DFT results

r²SCAN predicts that Mg₆Pd₂AlGa (Pmm2) (-0.5% uniaxial strain along [010]) has a mean density of states in a window of roughly ±0.2 eV centred on E_F of 0.347 states/eV per atom and a σ_uniaxial (tensile > 0) of -0.338 GPa.
GGA-PBEsol gives MoCo2Cu (I4/mmm) a mean density of states in a window of roughly ±0.2 eV centred on E_F of 0.633 states/eV per atom, an average Fermi velocity of 3.524 10⁵ m/s, a modulus of rigidity (Hill average) of 110.7 GPa, a Hill Young's modulus E_H of 291.2 GPa, an elastic stiffness coefficient c11 of 346.3 GPa and an elastic stiffness coefficient c12 of 215.9 GPa.